* amorphous HfO$_2$ bearing 6.7 fluorine atoms per square nanometer, surface Hf atom (bonded to 7 O, and to O of the adsorbate; 4.6 Å below the adsorbate-free surface's top heavy atom) beside reacted HCOOH (split into CHO2 (on Hf) and H (on O)), at a coverage of 0.84/nm²: r²SCAN ΔSCF on r²SCAN+rVV10 geometries (remark: its lab check passed, but had no case like this; one small patch, and a learned potential made the glass; the surface is metastable, as it has a lower form; other products may be lower; less sure for a transition metal in a compound) hafnium 4f7/2 core-electron binding energy shift (ΔCEBE) from the same level in the substrate -0.15 eV, initial-state component of the Hf 4f7/2 binding energy shift with respect to the substrate line -0.16 eV, final-state contribution to the Hf 4f7/2 core-level shift relative to the substrate peak 0.01 eV